Calculated properties

Experiment gives SiC (P63mc) a density of 3.2 g/cm³ (4-layer polytype, ceramic, sintered, mixed 4H/6H, powder with 1.69 wt% O) and a = 3.08 Å (4H, may contain about 1 at% Al, X-ray diffraction). DFT (PBEsol) gives 4H-carborundum (space group No. 186) (starting from the P63mc structure) a density of 3.221 g/cm³, a mean distance to the nearest neighbour of 1.885 Å, a lattice constant a of 3.078 Å, a lattice constant c of 10.08 Å and a shortest distance from Si to another atom of 1.883 Å.

r2SCAN meta-GGA predicts that orthorhombic AgSn2InTe4 (space group No. 74) (ordered Imma structure with 62% unlike-atom pairs) has a density of states within about 0.4 eV of the Fermi level of 0.395 states/eV per atom and an energy relative to the P2/m order of 24.02 meV/atom.

MACE-MPA-0 (machine-learned potential) predicts that hexagonal Hf4N2AsS (space group No. 187) has a lowest optical phonon at the zone centre (negative if imaginary) of 59.25 cm⁻¹.

DFT (PBEsol) predicts that Pt2Cu3Al5 (space group P4/mmm) (+2.4% uniaxial strain along [110]) has a volume of 14 Å³/atom.